According to SevenNet-l3i5 (machine-learned potential), Co3GeIrSi3 (space group R3) (at 3 GPa) (remark: without LO-TO splitting) has a top zone-centre optical mode of 404 cm⁻¹.